Ca₂NiIrZn [Imm2, orthorhombic], 193Ir Mössbauer parameters | r2SCAN | δ(Ir) relative to metallic Ir: 1.61 mm/s
Hf₂MnPd [P4/mmm, tetragonal] | r2SCAN | L*: 76 | CIELAB a*: 1 | colour coordinate b*: -1 | CIE 1976 a,b chroma: 2
MgCoIr [Imma, orthorhombic] | r2SCAN | max. atomic-sphere spin moment m_s: 1.72 μ_B | average spin splitting within 1 eV below the valence band maximum: 0.217 eV | average spin splitting in the lowest 1 eV of unoccupied states: 0.22 eV | highest degree of spin polarisation of an electric current: 75 % | energy difference E_non-AM − E_AM between the most stable non-altermagnetic and altermagnetic orders: 14 meV per magnetic atom
Cu2AgZn3 [P4/mmm] | r2SCAN | bare plasma frequency ω_pl: 9.03 eV | root mean square (RMS) electron velocity on the Fermi surface: 13.4 ×10⁵ m/s | product of resistivity and mean free path: 8.27 ×10⁻¹⁶ Ω m² | minimum plasma frequency: 8.69 eV | maximum plasma frequency: 9.20 eV | resistivity–mean free path product along the best axis: 7.79 ×10⁻¹⁶ Ω m²
HgFe₂Cl₈ [C2/m, monoclinic] | r2SCAN+U+rVV10 | atomic volume: 27 A^3/atom
Rb₄Ag₂SbP [Amm2, orthorhombic] | r2SCAN+rVV10 | stiffness coefficient c11: 28.7 GPa | stiffness coefficient c12: 7.0 GPa | stiffness coefficient c13: 22.1 GPa | stiffness coefficient c22: 44.4 GPa | stiffness coefficient c23: 11.1 GPa | stiffness coefficient c33: 38.3 GPa
AgPb4O4Cl [P4/n] | r2SCAN+rVV10 | stiffness coefficient c11: 53.9 GPa | stiffness coefficient c12: 20.0 GPa | stiffness coefficient c13: 10.7 GPa | stiffness coefficient c33: 36.0 GPa | stiffness coefficient c44: 13.7 GPa | stiffness coefficient c66: 20.6 GPa
Rb₂Sc₂HfTe₆ [C2/m, monoclinic] | r2SCAN shifted to the HSE06 gap+SOC | RI (long-wavelength limit): 2.78 | ion-clamped dielectric constant: 7.73 | index of refraction at 589 nm: 3.53 | Δn (long-wavelength limit): 0.447 | double refraction for 589 nm light: 1.007 | threshold energy for direct absorption of 1 per micrometer: 1.45 eV
Y₄Mg [I4/mmm, tetragonal] | r2SCAN | yttrium 4d density of states at the Fermi energy per eV per yttrium atom: 0.84
RbSrYCl₆ [P-31c, trigonal] | r2SCAN+rVV10 | atomic volume: 34 A^3/atom
Y₂IrPd₃In₂ [P3m1, trigonal] | r2SCAN | nearest-neighbour bond length d(Ir–In): 2.72 Å | nearest-neighbour bond length d(Pd–In): 2.73 Å | nearest-neighbour bond length d(Y–Ir): 2.95 Å
Ni2P5O15 [P2/c] | r2SCAN+U | theoretical E_CBM − E_VBM in the gapped spin channel: 6.40 eV